Cs2Hg3Se4 in Ibam, no. 72 / r2SCAN+rVV10 / formation energy -0.75 eV/atom
Na3BSe3 in P6_3/m, no. 176 / HSE06 / formation energy -0.87 eV/atom